Computed values

## tetragonal RaGd2PdO5 (#127)
r²SCAN shifted to the HSE06 gap results
static index of refraction (electronic only): 2.19
ion-clamped dielectric constant: 4.80
refractive index at 589 nm: 2.25
optical anisotropy Δn in the long-wavelength limit: 0.078
double refraction for 589 nm light: 0.097
νd: 28